Computed values

compound & system & theory & remark & result \\
\hline
thermal ALD, film: TaSi$_2$, starting surface: TaSi$_2$(10$\bar{1}$2), Si-terminated, pulse sequence: TaF$_5$, Si$_2$Cl$_6$, H$_2$ & doses: 10 Pa for 2 s then 100 Pa for 10 s then 100 Pa for 10 s, with 5 s purges & a mean-field microkinetic model on RPBE//rev-vdW-DF2 (worse than guessing on published processes) & this model missed its lab check; some by-products' volatility is assumed; no growth of TaSi2; that may be false, as this functional puts deposition too far uphill & net GPC (Si, 400 °C) 0.00 atoms/nm²; net GPC (Ta, 400 °C) 0.00 atoms/nm² \\
WCl$_6$/SiH$_2$I$_2$ thermal ALD of WSi$_2$ (WCl$_6$ dosed first) on Si-terminated t-WSi$_2$(112) (t = tetragonal) & doses: 10 Pa for 2 s then 100 Pa for 10 s, with 5 s purges & a mean-field microkinetic model on optB88-vdW//rev-vdW-DF2 (worse than guessing on published processes) & this model missed its lab check; some by-products' volatility is assumed; saturation is unsure, as dense layers rebuild the surface; no growth of WSi2, with solid WCl3 favoured; that may be false, as this functional puts deposition too far uphill & net GPC (Si, 200 °C) 0.00 atoms/nm²; net GPC (W, 200 °C) 0.00 atoms/nm² \\
thermal TiSi$_2$ ALD on Si-terminated C49-TiSi$_2$(021) (a < c < b) using TiBr$_4$/SiH$_2$Cl$_2$ cycles & doses: 10 Pa for 2 s then 100 Pa for 10 s, with 5 s purges & a mean-field microkinetic model on r²SCAN+rVV10//rev-vdW-DF2 (worse than guessing on published processes) & this model missed its lab check; no growth of TiSi2; that may be false, as this functional puts deposition too far uphill; not yet steady & net GPC (Si, 300 °C) -0.039 atoms/nm²; net GPC (Ti, 300 °C) -0.019 atoms/nm² \\
thermal ALD of TiSi on Si-terminated TiSi(210) (axes b < c < a) from TiI4, then SiH4 & doses: 10 Pa for 2 s then 100 Pa for 10 s, with 5 s purges & a mean-field microkinetic model on rev-vdW-DF2 (worse than guessing on published processes) & this model missed its lab check; some by-products' volatility is assumed; no growth of TiSi; that may be false, as this functional puts deposition too far uphill & net GPC (Si, 100 °C) 0.00 atoms/nm²; net GPC (Ti, 100 °C) 0.00 atoms/nm²; net GPC (Si, 200 °C) 0.00 atoms/nm²; net GPC (Ti, 200 °C) 0.00 atoms/nm²; net GPC (Si, 300 °C) 0.00 atoms/nm²; net GPC (Ti, 300 °C) 0.00 atoms/nm² \\